Simulation summary

ωB97M-V//r²SCAN+rVV10 run on a-SiO2 with an OH site density of 4.1 sites/nm², reaction [C6H5O3P]H* + MoO2Cl2 → [C6H5O3P]MoO2Cl* + HCl at a full inhibitor layer of phenylphosphonic acid (bound by PhPO3H2 + OH* → PC6H6O3* + H2O; 3.4 per nm²), in-plane cell area 1.45 nm² (remark: not checked against measurements; one patch of a glass that a learned potential made; the slab has a lower form) finished: apparent barrier (transition state vs. separated reactants) = -0.04 eV, activation barrier from the adsorbed state = 1.22 eV, reaction energy from the separated reactants to the separated products = -0.58 eV
optB88-vdW//r²SCAN+rVV10 run on clean (110) facet of W, reaction WOCl4 → WOCl3* + Cl* at a full inhibitor layer of butanethiol (bound by BuSH → C4H9S* + ½ H2; 6.1 per nm²), less one molecule per cell,, in-plane cell area 1.48 nm² (remark: not checked against measurements; a lower path may exist; its electronic state is in doubt; the inhibitors move aside, over an unknown barrier; the reference layer relaxed to a lower form; the top may be a constrained point on the way into the layer) finished: apparent barrier (transition state vs. separated reactants) = -1.50 eV
optB88-vdW//r²SCAN+rVV10 run on clean (111) facet of Cu, reaction [C4H9S]* + TiI4 → I* + [C4H9S]TiI3 at a full inhibitor layer of butanethiol (bound by BuSH → C4H9S* + ½ H2; 6.1 per nm²), less one molecule per cell,, in-plane cell area 1.48 nm² (remark: not checked against measurements; from a constrained structure, not a true saddle; the top may be a constrained point on the way into the layer) finished: apparent barrier (transition state vs. separated reactants) = 0.96 eV
transition-state theory on optB88-vdW//r²SCAN+rVV10 run on bare (100) face of TiN, reaction [C6H6O3P]* + Ru(tmm)(CO)3 → [C6H6O3P]Ru(tmm)(CO)2* + CO (Ru(tmm)(CO)3 = tricarbonyl(trimethylenemethane)ruthenium) at a full inhibitor layer of phenylphosphonic acid (bound by PhPO3H2 → PC6H6O3* + ½ H2; 4.5 per nm²), 10 Pa gas pressure, 1.78 nm² cell (remark: not checked against measurements; from a constrained structure, not a true saddle; its electronic state is in doubt; the final products' energy is unknown; with estimated vibrations) finished: log10 of net reaction events per site per second at 150 °C, disregarding competing reactions = -63.5, log10 of net reaction events per site per second at 250 °C, disregarding competing reactions = -51.8, log10 of net reaction events per site per second at 350 °C, disregarding competing reactions = -43.8
transition-state theory on ωB97M-V//r²SCAN+rVV10 run on amorphous HfO2 with 6.7 OH per nm², reaction [C2H2N3]* + HfCp(NMe2)3 → NMe2* + [C2H2N3]Hf(C5H5)(NMe2)2* (HfCp(NMe2)3 = (cyclopentadienyl)tris(dimethylamido)hafnium) at a full inhibitor layer of 1,2,4-triazole (bound by triazole + OH* → C2H2N3* + H2O; 4.2 per nm²), 1.19 nm² cell, gas at 10 Pa (remark: not checked against measurements; an unconfirmed saddle; one patch of a glass that a learned potential made; with estimated vibrations) finished: Arrhenius activation energy of the surface reaction starting from the adsorbed state at 250 °C = 2.00 eV, log10 of the forward rate constant from the adsorbed state (s⁻¹) at 250 °C = -6.1, log kb (base 10, backward reaction, s⁻¹) at 250 °C = -1.4, base-10 logarithm of the per-site forward rate in s⁻¹ at 250 °C, assuming no reverse reaction = -15.9
r²SCAN+rVV10 run on amorphous Si3N4 with 4.3×10¹⁴ cm⁻² NH2 and 4.3×10¹⁴ cm⁻² NH, tricarbonyl(trimethylenemethane)ruthenium adsorbed on a full inhibitor layer of phenol (bound by phenol → C6H5O* + H*; 1.7 per nm²), less one molecule per cell,, in-plane cell area 1.16 nm² (remark: not checked against measurements; one patch of a glass that a learned potential made; the slab has a lower form) finished: molecular adsorption energy (negative if bound) = -0.74 eV
transition-state theory on optB88-vdW//r²SCAN+rVV10 run on bare cubic TaN(100), distorted, reaction Hf(NEtMe)4 → Hf(NEtMe)3* + NEtMe* (Hf(NEtMe)4 = tetrakis(ethylmethylamido)hafnium), 1.54 nm² cell, gas at 10 Pa (remark: r2SCAN+rVV10 missed its lab check on sticking probabilities; a structure isn't fully relaxed; an approximate top, which may be no true saddle; its electronic state is in doubt; the ideal slab's distortion is peculiar to this cell) finished: log10 of net reaction events per site per second at 150 °C, disregarding competing reactions = 4.1, log10 of net reaction events per site per second at 250 °C, disregarding competing reactions = 3.9, log10 of net reaction events per site per second at 350 °C, disregarding competing reactions = 3.7, log10 of net reaction events per site per second at 450 °C, disregarding competing reactions = 3.4
transition-state theory on optB88-vdW//r²SCAN+rVV10 run on wz-CoO(0001) with 5.7 bridging OH nm⁻², as a model of the native oxide on cobalt, reaction MoCl5 → MoCl4* + Cl* at a full inhibitor layer of 3-hexyne (bound by hexyne + H* → C6H11*; 2.8 per nm²), less one molecule per cell,, 10 Pa gas pressure, 1.40 nm² cell (remark: not checked against measurements; a surface atom is drawn up, over an unknown barrier; this method nearly closes the oxide's gap; with estimated vibrations) finished: log kb (base 10, backward reaction, s⁻¹) at 400 °C = 9.5
transition-state theory on optB88-vdW//r²SCAN+rVV10 run on clean (0001) facet of Ru, reaction HfCp2Me2 → C12H15Hf* + H* (by C-H scission; HfCp2Me2 = bis(cyclopentadienyl)dimethylhafnium) at a full inhibitor layer of butanethiol (bound by BuSH → C4H9S* + ½ H2; 5.7 per nm²), less one molecule per cell,, 10 Pa gas pressure, 1.57 nm² cell (remark: not checked against measurements; an unconfirmed saddle; assumes that the H is carried off; the inhibitors move aside, over an unknown barrier; with estimated vibrations) finished: log10 of net reaction events per site per second at 150 °C, disregarding competing reactions = -16.1, log10 of net reaction events per site per second at 250 °C, disregarding competing reactions = -13.7, log10 of net reaction events per site per second at 350 °C, disregarding competing reactions = -12.0
transition-state theory on rev-vdW-DF2//r²SCAN+rVV10 run on clean (111) facet of Ir, reaction HfCl4 → HfCl3* + Cl* at a full inhibitor layer of aniline (bound by aniline → aniline*; 1.3 per nm²), 10 Pa gas pressure, 1.59 nm² cell (remark: not checked against measurements; with estimated vibrations) finished: Arrhenius activation energy of the surface reaction starting from the adsorbed state at 250 °C = 0.47 eV, log10 of the forward rate constant from the adsorbed state (s⁻¹) at 250 °C = 8.6, log kb (base 10, backward reaction, s⁻¹) at 250 °C = 8.2, base-10 logarithm of the per-site forward rate in s⁻¹ at 250 °C, assuming no reverse reaction = 4.1
transition-state theory on optB88-vdW//r²SCAN+rVV10 run on clean (0001) facet of Co, reaction [C4H9S]* + MoCl5 → Cl* + [C4H9S]MoCl4 at a full inhibitor layer of butanethiol (bound by BuSH → C4H9S* + ½ H2; 6.1 per nm²), 10 Pa gas pressure, 1.47 nm² cell (remark: not checked against measurements; a higher saddle may lie on the way; an inhibitor lifts off the surface, over an unknown barrier; from a constrained structure, not a true saddle; includes a rearrangement of the surface; the top may be a constrained point on the way into the layer; with estimated vibrations) finished: log kb (base 10, backward reaction, s⁻¹) at 400 °C = -2.7, base-10 logarithm of the reactive sticking coefficient, 400 °C = -18.6
transition-state theory on r²SCAN+rVV10 run on model native oxide of Cu: Cu2O(100), bridging OH coverage 5.6 per nm², reaction [C5H7O2]* + HfCl4 → Cl* + [C5H7O2]HfCl3* at a full inhibitor layer of acetylacetone (enol) (bound by Hacac + OH* → C5H7O2* + H2O; 2.8 per nm²), less one molecule per cell,, 10 Pa gas pressure, 1.43 nm² cell (remark: not checked against measurements; from a constrained structure, not a true saddle; in the adsorbed product the ligand only bridges to the surface; no saddle was found; the product can fall back, so it assumes a further step that takes 1 s; with estimated vibrations) finished: log10 of net reaction events per site per second at 150 °C, disregarding competing reactions = -2.8, log10 of net reaction events per site per second at 250 °C, disregarding competing reactions = -2.2, log10 of net reaction events per site per second at 350 °C, disregarding competing reactions = -1.9